First-principles data

| Crystal | Case | Method | Remark | Activation barrier [eV] |
|---|---|---|---|---|
| α-cristobalite SiO2(101) with 4.9 single silanols per nm² | reaction O-Hf(NEtMe)3* → O-Hf(NEtMe)(NMeCHMe)* + HNEtMe (hydrogen transfer between ligands; following O-H* + Hf(NEtMe)4 → O-Hf(NEtMe)3* + HNEtMe; the grafted Hf is bonded to one O and one OH of the surface), 1.63 nm² cell | rev-vdW-DF2//r²SCAN+rVV10 | not checked against measurements | 1.38 |